Simulation summary

Task: estimate the r²SCAN+rVV10 result for Cl/InP(110) with 10.9 Cl atoms nm⁻² adsorbed on the originally clean surface (simulation cell with a 1.47 nm² cross-section parallel to the surface) (remark: a rebuilt layer, which a real surface needn't reach; from a provisional projection).
Answer: mean ICOHP for Cl-In pairs where the added Cl binds to 2 In -3.15 eV